First-principles data

| formula | space group | case | theory | remark | result |
|---|---|---|---|---|---|
| vapor-phase ligand metathesis of Ti(CH<sub>3</sub>)Cl<sub>3</sub> with BH<sub>3</sub> giving TiH(CH<sub>3</sub>)Cl<sub>2</sub> and BH<sub>2</sub>Cl | - | - | collision-limit rate theory on r2SCAN-D4//ωB97X-D3(BJ) | not checked against measurements; no saddle was found, and the real rate may be far lower; the pair may be trapped as a complex | log10 of an upper bound on the rate constant in cm³ molecule⁻¹ s⁻¹ (100 °C, high-pressure limit) -21.7; log10 of an upper bound on the rate constant in cm³ molecule⁻¹ s⁻¹ (200 °C, high-pressure limit) -18.7; log10 of an upper bound on the rate constant in cm³ molecule⁻¹ s⁻¹ (300 °C, high-pressure limit) -16.8; log10 of an upper bound on the rate constant in cm³ molecule⁻¹ s⁻¹ (400 °C, high-pressure limit) -15.4 |
| gaseous SH(OMe)⁺ | - | doublet, cation of: hydrido(methoxo)sulfur | ωB97X-D3(BJ) | - | Hirshfeld charge on the S atom 0.53 e; Hirshfeld charge on the lone H on the central S 0.16 e; Hirshfeld charge on the methoxo ligand 0.32 e; Hirshfeld spin population on the S atom 0.64; Hirshfeld spin population on the lone H on the central S 0.02; Hirshfeld spin population on the methoxo ligand 0.34 |
| amorphous InGaZnO4 (cooled at 3 K/ps) | - | O atom (bonded to 2 In and 1 Ga; to 2 In and 2 Ga without the defect; 3.07 Å from the defect) at an O vacancy holding one H (charge +1; as H on metal; the missing O was bonded to 1 In, 1 Ga and 2 Zn; nearest metals Zn at 1.7 Å, Zn at 1.8 Å, Ga at 2.1 Å, In at 3.0 Å and Zn at 3.2 Å) | r2SCAN | such values missed their lab check; a learned potential made the glass; includes a lasting rearrangement of the glass | quadrupole coupling C_Q of ¹⁷O -4.11 MHz; field-gradient asymmetry η 0.63 |
| gaseous RhCp(cod) | - | name: (1,5-cyclooctadiene)(cyclopentadienyl)rhodium | PBE0-D3(BJ)//ωB97X-D3(BJ) | not checked against measurements; the ion is at best metastable | adiabatic electron affinity -0.28 eV; anion vertical detachment energy 0.25 eV |
| the reaction Mo(N(CH3)2)4(g) → Mo(s) + 2 HN(CH3)2(g) + 2 CH3NCH2(g) | - | - | CCSD(T) with measured sublimation enthalpies | - | reaction enthalpy at 298 K -0.06 eV |
| sapphire (aluminum(III) oxide) | - | As<sub>O</sub>, most stable geometry for each charge state | DD-r2SCAN | not checked against measurements | lowest principal value of the elastic dipole (positive if it expands the crystal) (charge +1, Fermi level at the valence band top) 22.1 eV; middle principal value of the elastic dipole (positive if it expands the crystal) (charge +1, Fermi level at the valence band top) 28.8 eV; highest principal value of the elastic dipole (positive if it expands the crystal) (charge +1, Fermi level at the valence band top) 47.8 eV |
| copper (Cu) | Fm-3m | hop of a single Al impurity into an adjacent Cu vacancy, jump distance 2.53 Å, fractional displacement (0, 0.5, 0.5) | r2SCAN | not checked against measurements | energy barrier 0.66 eV |
| a-In–Ga–Zn–O with cation ratio In:Ga:Zn = 10:1:1 | - | O atom (bonded to 3 In and 1 Zn; 2.55 Å from the defect) at interstitial H (charge -1; as H on metal; nearest metals In at 1.9 Å, In at 1.9 Å, In at 2.4 Å, Zn at 2.7 Å and In at 3.0 Å) | LAK on r2SCAN geometries | such values missed their lab check; a learned potential made the glass; usually not the lowest form at this charge | quadrupole coupling C_Q of ¹⁷O 2.11 MHz |
| CH<sub>4</sub>(ads) on CoSi<sub>2</sub>(111) with Si termination | - | - | detailed balance with unit sticking on rev-vdW-DF2 | this method missed its lab check on binding energies | log10 of the desorption rate constant in s⁻¹ (200 °C) 11.1; log10 of the desorption rate constant in s⁻¹ (300 °C) 11.1; log10 of the desorption rate constant in s⁻¹ (400 °C) 11.1 |
| disordered RuO<sub>2</sub> on Ru(0001) with an OH density of 3.8 nm⁻² (ruthenium native-oxide model) | - | reaction O-H* + Ru(EtCp)2 → O-Ru(EtCp)* + EtCpH (Ru(EtCp)2 = bis(ethylcyclopentadienyl)ruthenium) at a full inhibitor layer of (dimethylamino)trimethylsilane (bound by SiMe3(NMe2) + H* → SiC3H9* + C2H7N; 2.5 per nm²), surface cell area 1.57 nm², p = 10 Pa | transition-state theory on optB88-vdW//r2SCAN+rVV10 | not checked against measurements; a lower path may exist; a surface atom is drawn up, over an unknown barrier; an unconfirmed saddle; its electronic state is in doubt; one patch of a glass that a learned potential made; with estimated vibrations | Arrhenius activation energy of the reaction from the adsorbed state (250 °C) 3.11 eV; log10 of the rate constant of the reaction from the adsorbed state in s⁻¹ (250 °C) -17.4; log10 of the reverse rate constant in s⁻¹ (250 °C) 5.4; log10 of the reaction probability per collision (250 °C) -27.6 |
| dissociation of adsorbed CH<sub>3</sub>NH into adsorbed CH<sub>2</sub>NH and H on the Al/Ni-terminated NiAl(110) surface | - | - | harmonic transition-state theory on rev-vdW-DF2 | this method missed its lab check on barriers | log10 of the forward rate constant in s⁻¹ (200 °C) 2.9; log10 of the forward rate constant in s⁻¹ (300 °C) 4.6; log10 of the forward rate constant in s⁻¹ (400 °C) 5.8; log10 of the backward rate constant in s⁻¹ (300 °C, per site at unit coverages) 7.7 |
| neutral Te atom interacting with a neutral W atom in vacuum | - | lowest-energy electronic state found | scalar-relativistic r2SCAN | - | energy of the next electron configuration found above the lowest (0.45 Å apart) 0.85 eV; energy of the next electron configuration found above the lowest (0.5 Å apart) 0.42 eV; energy of the next electron configuration found above the lowest (1.4 Å apart) 0.31 eV; energy of the next electron configuration found above the lowest (1.5 Å apart) 0.08 eV; energy of the next electron configuration found above the lowest (1.6 Å apart) 0.68 eV; energy of the next electron configuration found above the lowest (1.8 Å apart) 0.48 eV |